Relaxed structures from a DFT study of these cases:
- the reaction La* + Cl* + H2(g) → LaH* + HCl(g) at a top La atom (originally bonded to 8 Cl) on LaCl3(10-10)
- the reaction LaH* + 2 Cl* → La vacancy + LaHCl2(g) at a top La atom (originally bonded to 8 Cl) on LaCl3(10-10)
- the reaction La* + 3 Cl* → La vacancy + LaCl3(g) at a top La atom (originally bonded to 8 Cl) on LaCl3(10-10)
- the reaction La* + 3 Cl* + H2(g) → La vacancy + LaHCl2(g) + HCl(g) at a top La atom (originally bonded to 8 Cl) on LaCl3(10-10)
- the etch reaction LaCl3(s) + H2(g) → LaHCl2(g) + HCl(g) of bulk LaCl3 (P63/m)
- a top La atom (originally bonded to 8 Cl) carrying 1 H (the surface has 1 Cl fewer) on LaCl3(10-10)

They can include metastable forms and reference structures, such as a clean host or a free molecule. Learned potentials proposed many of the starting structures, and made any amorphous part.

A slab (71 Cl, 1 H and 24 La atoms), relaxed in r2SCAN+rVV10 with the first 24 atoms held:
96
Lattice="14.9225 0 0 7.4612 13.1115 0 0 0 32.5" pbc="T T F"
Cl 4.605 1.092 6.001
Cl 12.065 1.092 6
Cl 4.604 5.463 6
Cl 12.065 5.463 6
Cl 12.065 9.834 6
Cl 19.526 9.833 6.001
Cl 1.692 1.092 7.381
Cl 9.152 1.092 7.381
Cl 9.153 5.463 7.381
Cl 16.614 5.463 7.381
Cl 9.153 9.833 7.381
Cl 16.614 9.833 7.381
La 3.735 3.277 7.649
La 11.196 3.277 7.649
La 11.196 7.648 7.649
La 18.657 7.647 7.649
La 11.196 12.018 7.649
La 18.657 12.018 7.649
Cl 6.613 3.278 7.957
Cl 14.074 3.277 7.956
Cl 6.613 7.648 7.957
Cl 14.074 7.648 7.956
Cl 14.074 12.018 7.957
Cl 21.535 12.018 7.956
Cl 4.496 1.092 9.485
Cl 11.961 1.093 9.488
Cl 4.498 5.459 9.486
Cl 11.96 5.464 9.485
Cl 11.959 9.837 9.488
Cl 19.422 9.83 9.485
La 7.428 1.092 9.755
La 14.887 1.092 9.774
La 7.429 5.461 9.774
La 14.889 5.461 9.771
La 7.427 9.834 9.77
La 14.89 9.835 9.772
Cl 1.935 3.274 9.972
Cl 9.401 3.286 9.958
Cl 16.857 7.645 9.971
Cl 9.395 7.652 9.973
Cl 9.394 12.021 9.971
Cl 16.862 12.009 9.958
Cl 6.305 3.27 11.394
Cl 13.755 3.277 11.393
Cl 6.282 7.648 11.389
Cl 13.743 7.647 11.39
Cl 13.766 12.026 11.392
Cl 21.211 12.019 11.393
Cl 8.68 1.092 12.395
Cl 1.171 1.09 12.491
Cl 16.094 5.45 12.479
Cl 8.626 5.466 12.463
Cl 8.631 9.847 12.479
Cl 16.088 9.828 12.462
Cl 5.577 1.092 13.88
Cl 12.985 1.094 13.873
Cl 5.55 5.425 13.91
Cl 12.99 5.461 13.886
Cl 20.45 9.833 13.886
Cl 13.013 9.873 13.91
La 7.558 3.204 14.091
La 14.949 3.272 14.111
La 7.499 7.646 14.071
La 14.957 7.651 14.072
La 7.483 12.026 14.109
La 15.018 12.091 14.09
Cl 10.433 3.312 14.258
Cl 17.89 11.984 14.26
Cl 2.984 3.265 14.386
Cl 17.901 7.635 14.357
Cl 10.44 7.663 14.356
Cl 10.443 12.036 14.387
H 8.537 1.096 15.246
Cl 0.847 1.092 15.934
Cl 15.786 5.447 15.906
Cl 8.314 5.482 15.869
Cl 8.325 9.85 15.903
Cl 15.771 9.814 15.87
La 10.984 1.091 16.037
La 3.767 1.093 16.21
La 3.758 5.459 16.196
La 11.167 5.465 16.174
La 11.22 9.839 16.198
La 18.626 9.832 16.176
Cl 5.884 3.171 16.488
Cl 13.126 3.262 16.474
Cl 13.235 7.635 16.466
Cl 5.774 7.658 16.47
Cl 20.587 12.032 16.469
Cl 13.345 12.125 16.488
Cl 10.068 3.197 17.674
Cl 17.534 12.097 17.677
Cl 17.784 7.648 17.836
Cl 10.326 7.653 17.834
Cl 2.938 3.292 17.866
Cl 10.396 12.006 17.865

A slab (71 Cl, 1 H and 24 La atoms), relaxed in r2SCAN+rVV10 with the first 24 atoms held:
96
Lattice="14.9225 0 0 7.4612 13.1115 0 0 0 32.5" pbc="T T F"
Cl 4.605 1.092 6.001
Cl 12.065 1.092 6
Cl 4.604 5.463 6
Cl 12.065 5.463 6
Cl 12.065 9.834 6
Cl 19.526 9.833 6.001
Cl 1.692 1.092 7.381
Cl 9.152 1.092 7.381
Cl 9.153 5.463 7.381
Cl 16.614 5.463 7.381
Cl 9.153 9.833 7.381
Cl 16.614 9.833 7.381
La 3.735 3.277 7.649
La 11.196 3.277 7.649
La 11.196 7.648 7.649
La 18.657 7.647 7.649
La 11.196 12.018 7.649
La 18.657 12.018 7.649
Cl 6.613 3.278 7.957
Cl 14.074 3.277 7.956
Cl 6.613 7.648 7.957
Cl 14.074 7.648 7.956
Cl 14.074 12.018 7.957
Cl 21.535 12.018 7.956
Cl 4.497 1.092 9.485
Cl 11.958 1.087 9.483
Cl 4.497 5.462 9.484
Cl 11.958 5.468 9.483
Cl 11.958 9.837 9.482
Cl 19.42 9.829 9.483
La 7.426 1.093 9.77
La 14.889 1.091 9.771
La 7.427 5.462 9.77
La 14.89 5.464 9.771
La 7.43 9.827 9.767
La 14.891 9.84 9.766
Cl 1.932 3.277 9.972
Cl 9.397 3.277 9.972
Cl 9.398 7.645 9.97
Cl 16.858 7.648 9.974
Cl 9.396 12.019 9.974
Cl 16.859 12.021 9.97
Cl 6.285 3.278 11.387
Cl 13.721 3.277 11.363
Cl 6.29 7.641 11.392
Cl 13.749 7.671 11.373
Cl 13.751 12.025 11.392
Cl 21.21 11.996 11.374
Cl 1.137 1.108 12.484
Cl 8.626 1.093 12.475
Cl 16.061 5.448 12.482
Cl 8.627 5.461 12.475
Cl 8.632 9.821 12.474
Cl 16.093 9.845 12.473
Cl 12.956 1.04 13.787
Cl 12.957 5.516 13.783
Cl 5.519 1.102 13.905
Cl 5.52 5.452 13.905
Cl 20.447 9.81 13.889
Cl 12.984 9.856 13.888
La 7.484 3.277 14.094
La 14.802 3.279 14.115
La 7.497 7.628 14.104
La 14.959 7.66 14.064
La 7.497 12.007 14.065
La 14.956 12.037 14.104
Cl 10.423 3.276 14.312
Cl 10.426 7.658 14.347
Cl 17.887 12.006 14.347
Cl 2.899 3.278 14.397
Cl 17.862 7.623 14.376
Cl 10.4 12.043 14.376
H 12.98 3.286 15.756
Cl 0.742 1.143 15.929
Cl 8.373 1.136 15.917
Cl 8.375 5.417 15.917
Cl 15.666 5.413 15.928
Cl 8.308 9.819 15.9
Cl 15.77 9.847 15.9
La 11.293 1.125 16.098
La 11.297 5.425 16.096
La 3.676 1.111 16.208
La 3.677 5.444 16.208
La 11.181 9.826 16.203
La 18.643 9.838 16.202
Cl 13.254 7.655 16.438
Cl 20.714 12.011 16.44
Cl 5.74 3.277 16.486
Cl 5.754 7.621 16.482
Cl 13.215 12.044 16.481
Cl 10.369 7.606 17.803
Cl 17.743 7.642 17.839
Cl 10.282 12.024 17.838
Cl 17.828 12.06 17.803
Cl 2.829 3.277 17.884
Cl 10.813 3.276 17.868

A slab (71 Cl, 1 H and 24 La atoms), relaxed in r2SCAN+rVV10 with the first 24 atoms held:
96
Lattice="14.9225 0 0 7.4612 13.1115 0 0 0 32.5" pbc="T T F"
Cl 4.605 1.092 6.001
Cl 12.065 1.092 6
Cl 4.604 5.463 6
Cl 12.065 5.463 6
Cl 12.065 9.834 6
Cl 19.526 9.833 6.001
Cl 1.692 1.092 7.381
Cl 9.152 1.092 7.381
Cl 9.153 5.463 7.381
Cl 16.614 5.463 7.381
Cl 9.153 9.833 7.381
Cl 16.614 9.833 7.381
La 3.735 3.277 7.649
La 11.196 3.277 7.649
La 11.196 7.648 7.649
La 18.657 7.647 7.649
La 11.196 12.018 7.649
La 18.657 12.018 7.649
Cl 6.613 3.278 7.957
Cl 14.074 3.277 7.956
Cl 6.613 7.648 7.957
Cl 14.074 7.648 7.956
Cl 14.074 12.018 7.957
Cl 21.535 12.018 7.956
Cl 4.496 1.09 9.484
Cl 11.96 1.093 9.486
Cl 4.496 5.465 9.484
Cl 11.961 5.462 9.486
Cl 11.96 9.832 9.484
Cl 19.421 9.835 9.485
La 7.425 1.089 9.766
La 14.892 1.092 9.77
La 7.424 5.465 9.766
La 14.892 5.463 9.77
La 7.428 9.833 9.771
La 14.889 9.833 9.771
Cl 1.939 3.277 9.968
Cl 9.392 3.277 9.971
Cl 9.395 7.649 9.968
Cl 16.858 7.65 9.97
Cl 9.397 12.016 9.97
Cl 16.857 12.018 9.968
Cl 6.276 3.278 11.378
Cl 13.765 3.278 11.384
Cl 13.753 7.645 11.39
Cl 6.285 7.653 11.387
Cl 13.746 12.014 11.387
Cl 21.213 12.021 11.391
Cl 1.188 1.089 12.472
Cl 8.618 1.082 12.461
Cl 8.618 5.473 12.461
Cl 16.112 5.466 12.472
Cl 8.635 9.829 12.474
Cl 16.096 9.837 12.474
Cl 5.524 1.086 13.888
Cl 13.012 1.116 13.878
Cl 13.012 5.439 13.878
Cl 5.524 5.469 13.887
Cl 12.991 9.831 13.888
Cl 20.452 9.835 13.89
La 7.486 3.277 14.064
La 14.985 3.279 14.087
La 7.497 7.644 14.091
La 14.964 7.652 14.092
La 7.502 12.016 14.092
La 14.958 12.022 14.092
Cl 10.439 3.277 14.22
Cl 2.975 3.278 14.373
Cl 10.42 7.621 14.355
Cl 17.89 7.661 14.382
Cl 10.428 12.005 14.381
Cl 17.881 12.045 14.356
Cl 0.858 1.096 15.905
Cl 8.313 1.154 15.912
Cl 8.314 5.401 15.911
Cl 15.78 5.46 15.905
Cl 8.319 9.819 15.905
Cl 15.78 9.847 15.905
La 11.18 1.195 16.148
La 11.181 5.359 16.148
La 3.729 1.081 16.212
La 3.731 5.474 16.21
La 11.194 9.79 16.204
La 18.656 9.875 16.206
Cl 5.758 3.279 16.467
Cl 13.236 3.278 16.534
Cl 5.78 7.647 16.477
Cl 13.239 7.629 16.457
Cl 13.241 12.016 16.476
Cl 20.701 12.038 16.457
H 10.541 3.276 17.045
Cl 10.33 7.571 17.825
Cl 17.791 12.095 17.826
Cl 2.857 3.277 17.856
Cl 17.792 7.675 17.853
Cl 10.33 11.994 17.853

A slab (71 Cl, 1 H and 24 La atoms), relaxed in r2SCAN+rVV10 with the first 24 atoms held:
96
Lattice="14.9225 0 0 7.4612 13.1115 0 0 0 32.5" pbc="T T F"
Cl 4.605 1.092 6.001
Cl 12.065 1.092 6
Cl 4.604 5.463 6
Cl 12.065 5.463 6
Cl 12.065 9.834 6
Cl 19.526 9.833 6.001
Cl 1.692 1.092 7.381
Cl 9.152 1.092 7.381
Cl 9.153 5.463 7.381
Cl 16.614 5.463 7.381
Cl 9.153 9.833 7.381
Cl 16.614 9.833 7.381
La 3.735 3.277 7.649
La 11.196 3.277 7.649
La 11.196 7.648 7.649
La 18.657 7.647 7.649
La 11.196 12.018 7.649
La 18.657 12.018 7.649
Cl 6.613 3.278 7.957
Cl 14.074 3.277 7.956
Cl 6.613 7.648 7.957
Cl 14.074 7.648 7.956
Cl 14.074 12.018 7.957
Cl 21.535 12.018 7.956
Cl 4.503 1.087 9.484
Cl 11.953 1.095 9.476
Cl 4.495 5.456 9.486
Cl 11.957 5.469 9.486
Cl 11.964 9.838 9.483
Cl 19.414 9.831 9.476
La 7.439 1.08 9.781
La 14.884 1.093 9.76
La 7.423 5.46 9.769
La 14.884 5.465 9.769
La 7.423 9.832 9.76
La 14.9 9.845 9.78
Cl 1.929 3.277 9.973
Cl 9.395 3.274 9.981
Cl 9.39 7.648 9.972
Cl 16.856 7.651 9.981
Cl 9.394 12.018 9.972
Cl 16.871 12.018 9.967
Cl 21.191 12.018 11.346
Cl 6.292 3.248 11.384
Cl 13.714 3.273 11.37
Cl 6.253 7.652 11.37
Cl 13.753 7.678 11.384
Cl 13.785 12.018 11.4
Cl 8.691 1.045 12.523
Cl 1.112 1.094 12.468
Cl 8.58 5.475 12.471
Cl 16.042 5.451 12.471
Cl 8.574 9.832 12.467
Cl 16.152 9.881 12.523
Cl 12.847 1.021 13.826
Cl 20.308 9.905 13.826
Cl 5.519 1.068 13.883
Cl 5.462 5.457 13.865
Cl 12.923 5.469 13.864
Cl 12.98 9.857 13.883
La 7.442 3.279 14.087
La 14.87 3.265 14.077
La 14.903 7.647 14.086
La 7.409 7.662 14.076
La 7.424 12.019 14.06
La 15.022 12.018 14.152
Cl 10.369 12.019 14.341
Cl 2.894 3.269 14.356
Cl 10.352 3.288 14.353
Cl 17.814 7.638 14.353
Cl 10.355 7.657 14.356
H 17.583 12.018 14.93
Cl 0.767 1.077 15.873
Cl 8.234 1.098 15.928
Cl 15.698 5.448 15.888
Cl 8.237 5.478 15.889
Cl 8.228 9.849 15.873
Cl 15.695 9.827 15.929
La 11.063 1.011 16.145
La 18.525 9.914 16.145
La 3.669 1.089 16.175
La 11.119 5.448 16.192
La 3.658 5.478 16.194
La 11.13 9.836 16.176
Cl 13.145 3.236 16.421
Cl 5.684 7.69 16.422
Cl 20.579 12.018 16.429
Cl 5.707 3.283 16.458
Cl 13.168 7.641 16.457
Cl 13.174 12.018 16.476
Cl 10.252 3.247 17.811
Cl 2.793 3.27 17.826
Cl 10.254 7.657 17.826
Cl 17.713 7.678 17.811
Cl 10.245 12.018 17.818
Cl 17.711 12.019 17.897

A molecule (2 Cl, 1 H and 1 La atoms), relaxed in r2SCAN+rVV10:
4
pbc="F F F"
La 0.214 -0.436 0.165
H 1.914 0.421 -0.676
Cl -1.531 -0.948 -1.658
Cl -0.597 0.963 2.169
